Crystal & Symmetry & Method & Remark & Result \\
\hline
Fe3CuSb12 & R-3, #148 & DFT-r2SCAN & - & second-order elastic constant C11 147 GPa; second-order elastic constant C12 41.2 GPa; second-order elastic constant C13 49.1 GPa; second-order elastic constant C33 146 GPa; second-order elastic constant C44 63.5 GPa; second-order elastic constant C14 -10.2 GPa \\
In3GaSn2 & Cmmm, #65 & DFT-r2SCAN & - & maximum ρλ over the transport axes 21.7 ×10⁻¹⁶ Ω m² \\
phenakite-type LiZnPO4 & - & DFT-HSE06 & - & theoretical electronic band gap 6.26 eV \\
Ce4Co2Sn5 & C2/m, #12 & DFT-r2SCAN & - & magnetization M 0.00 μB per atom \\
Ca2AuSn & P4/mmm & DFT-r2SCAN & - & atomic volume 25.7 Å^3/atom \\
CoFeAm2O6 & P2_1/c, #14 & r²SCAN+U & - & Fe-projected spin moment magnitude from a calculation with spin-orbit coupling 3.87 Bohr magnetons; Am-projected spin moment magnitude from a calculation with spin-orbit coupling 5.22 Bohr magnetons; total spin moment M_spin with spin–orbit coupling (SOC) 6.69 μB per formula unit \\
NbCoIr & P63/mmc & DFT-r2SCAN & - & reflectivity for light of wavelength 450 nm 56 %; reflectivity for light of wavelength 550 nm 56 %; reflectivity for light of wavelength 633 nm 58 %; reflectivity for light of wavelength 650 nm 58 % \\
La5CrPb3 & P-62m & DFT-r2SCAN & - & lead 6s occupation number per atom 1.5; occupied Pb 6s band centre relative to E_F -8.38 eV; lead 6p occupation number per atom 2.9; occupied Pb 6p band centre relative to E_F -1.61 eV \\
CaSiO3 & P2_1/c, #14 & DFT-r2SCAN & - & effective mass of electrons 0.48 m_0 \\
Rb3Ce3TiTe8 & R-3m, #166 & r²SCAN+rVV10 & - & magnetization M 0.00 μB per atom \\
Rb3ThU2O9 & P3m1 & DFT-HSE06 & - & maximum absolute site-projected moment within U spheres 0.88 Bohr magnetons \\
ZrMnCoP2 & I-4m2 & DFT-r2SCAN & - & second-order elastic constant C11 395 GPa; second-order elastic constant C12 127 GPa; second-order elastic constant C13 135 GPa; second-order elastic constant C33 335 GPa; second-order elastic constant C44 113 GPa; second-order elastic constant C66 146 GPa \\
BaEuSiS4 & P2_1/m, #11 & r²SCAN+rVV10 & - & hole effective mass along b 28 m_0 \\
La2FeIr3As4 & P-4m2, #115 & DFT-r2SCAN & - & average QTAIM atomic volume of La 20.6 Å3; average QTAIM atomic volume of Fe 13.4 Å3; average QTAIM atomic volume of Ir 21.1 Å3; average QTAIM atomic volume of As 17.5 Å3 \\
FeGa2GeO6 & C2/c & r²SCAN+U & - & energy separation to the next valence band of the same spin 0.18 eV \\
W8Mo & I4/mmm, #139 & DFT-r2SCAN & - & ħω_p 7.20 eV; root mean square (RMS) electron velocity on the Fermi surface 9.05 ×10⁵ m/s; resistivity–mean free path product (ρλ) 9.15 ×10⁻¹⁶ Ω m²; lowest Drude plasma frequency 7.16 eV; maximum Drude plasma frequency 7.28 eV; resistivity × MFP along the best axis 8.91 ×10⁻¹⁶ Ω m² \\
Mn2Pd3In & Cmmm & DFT-r2SCAN & - & manganese 3d occupation number per atom 5.4; occupied Mn 3d band centre relative to E_F -3.63 eV; palladium 4d occupation number per atom 9.4; occupied Pd 4d band centre relative to E_F -3.53 eV; indium 5s occupation number per atom 1.2; occupied In 5s band centre relative to E_F -6.43 eV \\
In3GaO6 & Ia-3, #206 & DFT-r2SCAN & - & effective mass of electrons 0.22 m_0 \\
FeRhPd & I4mm & DFT-r2SCAN & - & 400–700 nm absorption cross section per volume of a sphere in water in the small-particle limit 13 μm²/μm³; 700–1350 nm absorption cross section per volume of a sphere in water in the small-particle limit 3.2 μm²/μm³ \\
NaSmP2S6 & P2_1/c, #14 & DFT-r2SCAN & - & b-axis electron effective mass 2.4 m_0; electron m* at 2° relative to the a axis 3.3 m_0; m_e* (2° from c*) 12 m_0 \\
LiBC2O4F2 & Cmcm, #63 & DFT-r2SCAN & - & bulk/shear modulus ratio 1.68; longitudinal wave velocity 3.94 km s⁻¹; transverse sound velocity 2.27 km s⁻¹; mean acoustic wave velocity 2.52 km s⁻¹; θ_D 335 K; minimal lattice thermal conductivity (k_min) 0.94 W/mK \\
Y2Zn16Ga & R3m, #160 & DFT-r2SCAN & - & formation energy per atom -0.28 eV/atom \\
CuV2Te4 & Fd-3m & r²SCAN+rVV10 & - & nearest-neighbour Cu–Te distance 2.51 angstrom; nearest-neighbour V–Te distance 2.74 angstrom \\
RbAlTi2O6 & C2/c, #15 & DFT-r2SCAN & - & nearest-neighbour Al–O distance 1.75 angstrom; nearest-neighbour Ti–O distance 1.79 angstrom; nearest-neighbour Rb–O distance 2.84 angstrom \\
LiPb2SbS4 & Imma, #74 & DFT-r2SCAN & - & nearest-neighbour Li–S distance 2.70 angstrom; nearest-neighbour Sb–S distance 2.74 angstrom; nearest-neighbour Pb–S distance 2.93 angstrom \\
Nb3Ni3C & Fd-3m, #227 & DFT-r2SCAN & - & local magnetic moment on Nb 0.08 Bohr magnetons \\
Zr3RhPt2ZnIn2 & Amm2, #38 & DFT-r2SCAN & - & zirconium 4d density of states at the Fermi energy per eV per zirconium atom 0.83; rhodium 4d density of states at the Fermi energy per eV per rhodium atom 0.64; platinum 5d density of states at the Fermi energy per eV per platinum atom 0.18; zinc 3d density of states at the Fermi energy per eV per zinc atom 0.010; indium 5s density of states at the Fermi energy per eV per indium atom 0.034; indium 5p density of states at the Fermi energy per eV per indium atom 0.51 \\
LaCeOs2P2O2 & P4mm, #99 & DFT-r2SCAN & - & nearest-neighbour Ce–O distance 2.33 angstrom; nearest-neighbour Os–P distance 2.33 angstrom; nearest-neighbour La–O distance 2.39 angstrom \\
SrSnF6 & P312, #149 & DFT-r2SCAN & - & hole effective mass along the c axis 42 m_0 \\
SrCa2Pd2 & P4/mbm, #127 & DFT-r2SCAN & metallic, and in good metals electrons carry most of the heat & bulk/shear modulus ratio 2.11; longitudinal wave velocity 3.76 km s⁻¹; transverse sound velocity 2.02 km s⁻¹; mean acoustic wave velocity 2.26 km s⁻¹; θ_D 225 K; minimal lattice thermal conductivity (k_min) 0.49 W/mK \\
FeZnGe & Pmmm & DFT-r2SCAN & - & bulk modulus 94 GPa \\
BaY4Si3O13 & P6_3, #173 & r²SCAN shifted to the HSE06 gap & - & n(E ⊥ c) at 589 nm 1.84; refractive index at 589 nm for light polarized along c 1.82 \\